DFT results

formula & space group & system & method & DOS within ~0.4 eV of EF [states/eV per atom] \\
\hline
TiNiP & Pnma & Co substituting for Ni, 1 in 8 & HISS & 0.403 \\